r2SCAN on r2SCAN+rVV10 geometries run on adsorbate-free Cu(111), adsorbed product of the step GeH4 → GeH3* + H*, adsorbed at a surface density of 1.14 × 10¹⁴ per cm² (remark: the product may have lower forms) finished: work function Φ of the adsorbate/substrate system = 4.67 eV